Computed values

TiBr4 (space group C2/c, monoclinic), +2.4% biaxial strain in the (001) plane / r²SCAN+D3(BJ) / lattice constant a: 12.57 Å / lattice constant b: 7.720 Å / lattice parameter c: 6.273 Å / D_calc: 4.009 g/cm^3 / average distance from each atom to its closest neighbor: 2.414 Å / minimum distance from Ti to its nearest neighbors: 2.345 Å [experimental value: unstrained TiBr4 (Pa-3): density = 3.3 g/cm³]